DFT results

- LiPt2Zn (P4/mmm): r²SCAN magnetic moment 0.0 μB per atom
- Y4CI5 (#12): r2SCAN+rVV10 ΔEf -1.3 eV per atom
- Cs3TlF4 (#221): a calculation of effective masses (r2SCAN on HSE06's structure, without spin-orbit coupling) mean hole effective mass mh* 0.93 mₑ, DOS effective mass of electrons mde 1.99 mₑ, m*e along the lightest axis 0.79 mₑ, m*e along the heaviest axis 0.79 mₑ, energy of the next band above the CBM at the same k-point, relative to the CBM 0.90 eV, density of states effective mass of holes mdh 0.90 mₑ
- YBr3(ClO2)2 (#2): r2SCAN+rVV10 E_compound − E_competing phases 262 meV per atom